Simulation summary

Task: estimate the DFT (r2SCAN) result for a Sb atom occupying a Ge lattice site (9-fold site) in Sr<sub>5</sub>Ge<sub>3</sub> [I4/mcm] (1 in 12).
Answer: substitution energy -1.01 eV

Q: What does hybrid DFT (HSE06) give for Sr<sub>9</sub>In<sub>3</sub>O<sub>2</sub> [P-3m1]?
A: The density of states within about 0.4 eV of the Fermi level is 0.696 states/eV per atom.

Task: estimate the rev-vdW-DF2 result for TiAl<sub>7</sub> [P2/m].
Answer: density of states within about 0.4 eV of the Fermi level 0.477 states/eV per atom

Q: What does r2SCAN+D4 give for a 2D sheet of In<sub>2</sub>Ga<sub>2</sub>Se<sub>5</sub>Te [Cm] (2 layers) (remark: doubtful: the gap is so narrow that the bands may be crossed or inverted)?
A: The calculated smallest direct gap is 0.034 eV.